Computed values

1. P42/mnm SnO2(110) on Pnma SrGd2O4(001): r2SCAN+rVV10 work of separation 1.47 J/m², shortest distance across 1.98 Å, interface dipole 1.43 eV
2. fcc Th(100)/cubic MgSe(100): r2SCAN+rVV10 with HSE06 band edges (remark: this method failed a lab check: a barrier's change between two metals on one substrate) electron barrier -0.03 eV, hole barrier 2.57 eV
3. Re(0001) on a GeO2(0001) (quartz structure) substrate: r2SCAN+rVV10 with HSE06 band edges electron barrier 0.64 eV
4. tetragonal ZnSnP2(110) deposited on cubic Ge(110): HSE06 (remark: not checked against measurements) valence offset (film less substrate) -0.85 eV, conduction offset (film less substrate) 0.15 eV
5. Fm-3m Ni(100) on P4/nmm PrOCl(001): r2SCAN+rVV10 with HSE06 band edges (remark: this method failed a lab check: a barrier's change between two metals on one substrate; 4f levels left out) electron barrier 2.12 eV, hole barrier 3.78 eV
6. film of Rh2Si on Si(110), with Sc segregated at the interface: r2SCAN interface energy -0.65 J/m²
7. Fd-3m C(110) on P-6m2 InSe(0001): r2SCAN+rVV10 shortest distance across 3.11 Å
8. Pt7Cu on GaN(000-1): r2SCAN with HSE06 band edges (remark: this method failed its lab check) electron barrier 1.16 eV, hole barrier 1.99 eV
9. Pt3Ta gate on amorphous HfSiO4: r2SCAN with HSE06 band edges (remark: a learned potential made the glass; doubtful) hole barrier 3.867 eV
10. orthorhombic SiSe2(010) deposited on cubic InP(100): r2SCAN+rVV10 with HSE06 band edges valence offset (film less substrate) -1.86 eV, conduction offset (film less substrate) -0.58 eV
11. Fm-3m Rh2P(111) on Cmc21 Ag2GeS3(010): r2SCAN+rVV10 shortest distance across 2.33 Å, interface dipole -0.51 eV
12. cubic CoSi2(110) grown on orthorhombic GdAlO3(001): r2SCAN+rVV10 (remark: this method failed a lab check: work of separation) work of separation 1.81 J/m²
13. crystalline Ti3Hf on amorphous Al2O3: r2SCAN with HSE06 band edges (remark: a learned potential made the glass; doubtful) hole barrier 4.87 eV
14. crystalline Mo3YN4 gate on amorphous HfO2, with 7 O/nm² at the interface: r2SCAN (remark: a learned potential made the glass) work function of the parted electrode 3.718 eV
15. β-WP2(111) grown on trigonal Te(10-10): r2SCAN+rVV10 shortest distance across 2.66 Å, interface dipole -0.03 eV
16. pyrite-type PdAs2(111)/hexagonal WS2(0001): r2SCAN+rVV10 with HSE06 band edges (remark: this method failed a lab check: a barrier's change between two metals on one substrate) electron barrier 0.40 eV, hole barrier 1.11 eV
17. crystalline TiW gate on amorphous Al2O3, with 2 O/nm² at the interface: r2SCAN (remark: a learned potential made the glass; this method failed its lab check) effective work function 4.090 eV
18. largely disordered La3Cu gate on amorphous ZrO2, with 2 O/nm² at the interface: r2SCAN (remark: a learned potential made the glass) work function of the parted electrode 2.779 eV, unrelaxed work of separation 3.987 J/m²
19. trigonal Pr2O3(0001) deposited on tetragonal ThOSe(001): r2SCAN+rVV10 with HSE06 band edges (remark: 4f levels left out) valence offset (film less substrate) -0.31 eV, conduction offset (film less substrate) 3.58 eV
20. monoclinic La2Si2O7(001) grown on trigonal SrSb2O6(11-20): r2SCAN+rVV10 work of separation 1.62 J/m², shortest distance across 1.99 Å, interface dipole -0.68 eV
21. H_i at the NiGe(101)/Ge(111) interface, 1.79×10¹⁴/cm²: r2SCAN (remark: the Fermi level reaches a band edge; an idealized interface; this method failed its lab check) shift of the electron barrier (doped less clean) 0.11 eV
22. amorphous Ta0.7Ti0.3O2.35 on top of 4H-SiC: dielectric-dependent PBE0 (remark: a learned potential made the glass) calculated insulator gap 5.198 eV
23. cubic ScPt3(111)/rhombohedral MoS2(0001): r2SCAN+rVV10 with HSE06 band edges (remark: this method failed a lab check: a barrier's change between two metals on one substrate) electron barrier 0.51 eV, hole barrier 0.90 eV
24. cubic YPt3(100)/cubic ZnS(110): r2SCAN+rVV10 with HSE06 band edges (remark: this method failed a lab check: a barrier's change between two metals on one substrate) electron barrier 1.52 eV, hole barrier 1.88 eV
25. CsCl-type SmRh(100) grown on tetragonal Ba4Sb2O(001): r2SCAN+rVV10 (remark: this method failed a lab check: work of separation) work of separation 1.73 J/m²
26. film of WC on ZnO(000-1): r2SCAN interface energy -0.13 J/m²
27. B27-TiB(001) grown on tetragonal AcOBr(001): r2SCAN+rVV10 (remark: this method failed a lab check: work of separation) work of separation 0.70 J/m²
28. GaAs0.25P0.5Sb0.25/In0.5Al0.3125Ga0.1875P, coherently strained to (001)-oriented GaAs: HSE06 + SOC electron barrier from the first layer into the second -0.068 eV, hole barrier from the first layer into the second 0.763 eV, calculated first layer's gap 1.504 eV, calculated second layer's gap 2.198 eV
29. crystalline Mo3Ru gate on amorphous Al2O3, with 7 O/nm² at the interface: r2SCAN (remark: a learned potential made the glass; this method failed its lab check) effective work function 4.820 eV
30. LuSi on Si(111), with segregated Er: r2SCAN with HSE06 band edges (remark: this method failed its lab check; 4f levels left out) electron barrier 0.41 eV, hole barrier 0.71 eV
31. film of ZrN on β-Ga2O3(010): r2SCAN with HSE06 band edges (remark: this method failed its lab check) electron barrier 0.05 eV, hole barrier 4.13 eV
32. P63/mmc Cr2AlC(0001) on P-3m1 La2O2Se(01-11): r2SCAN+rVV10 shortest distance across 2.04 Å, interface dipole 2.22 eV